second transition state in the aqueous cleavage of the Ga-P bond of Ga(OH)2(H2O)-PH2 (a cluster model of GaP) by acid hydrolysis with H3O⁺, no further explicit waters, etchant at 1 mol/L, hydrolysis; at this point: Ga-P breaks by B3LYP-D4/C-PCM -> distance between the central Ga and the leaving P 3.566 angstrom, magnitude of the imaginary wavenumber 79 1/cm
the second transition state in the aqueous cleavage of the Ga-P bond of Ga(OH)2(H2O)-PH2 (a cluster model of GaP) by HF, 1 further explicit water, etchant at 1 mol/L, a path on which the metal first binds the new group; at this point: 3 H transfers by B3LYP-D4/C-PCM -> distance between the central Ga and the leaving P 2.363 angstrom, magnitude of the imaginary wavenumber 1143 1/cm
second transition state in the aqueous oxidation of the Ga-P bond of GaCl2(H2O)-PH2 (a cluster model of GaP) by H2O2, 3 further explicit waters, etchant at 1 mol/L, multistep oxidation; at this point: H transfer by B3LYP-D4/C-PCM -> distance between the central Ga and the leaving P 2.398 angstrom, magnitude of the imaginary wavenumber 428 1/cm
first transition state in the aqueous oxidation of the Ga-P bond of GaCl2(H2O)-PH2 (a cluster model of GaP) by Br2, 3 further explicit waters, etchant at 1 mol/L, multistep oxidation; at this point: P-Br forms and Br-Br breaks by B3LYP-D4/C-PCM -> distance between the central Ga and the leaving P 2.366 angstrom, magnitude of the imaginary wavenumber 68 1/cm